compound; case; method; average P-In bond length to the surface before the kick [Å]; Bader charge on the kicked P atom before the kick [e]; mean partial charge from Bader analysis on the indium attached to it before momentum transfer [e]
clean InP(110) surface; recoil ejection of P from the surface, primary knock-on atom P, 0.01 Å deeper than the outermost atom, 3 P–In bonds to the slab, directed along the normal toward vacuum, 1.47 nm² cell, 0 K; r²SCAN; 2.53; -0.80; 0.86